formula & space group & system & method & remark & ideal strength in tension (first peak of the true stress vs. strain curve) [GPa] & engineering strain corresponding to the ideal tensile strength [%] & relative change in ideal tensile strength (ITS) compared with the undoped material [%] \\
\hline
AlN & P63mc & ordered alloy with Sn on 1 of 8 Al sites, wurtzite structure, neutral Al7SnN8 cell of symmetry P3m1, in tension along [0001], other stresses relaxed & DFT (r2SCAN) & not checked against measurements; run without spin, though a magnetic state lies lower at the highest stress; earlier instabilities weren't tested & 29.8 & 11.9 & -30.2 \\